Compound  System  Method  Remark  Harmonic wavenumber [cm-1]
otherwise H-covered Ge(001)-2×1, with its top layer of Si  band of the bend of SiH bonded to two Ge (the higher in wavenumber of 2 such; one mode per cell) at the reacting site after the step Cl* + H* → HCl(g) (with both atoms from the first of two neighbouring top atoms that aren't dimerised (SiH-Cl and SiH-H); each site atom also has an outer H), 2.6 nm² per periodic cell  PBEsol  the product may have lower forms  600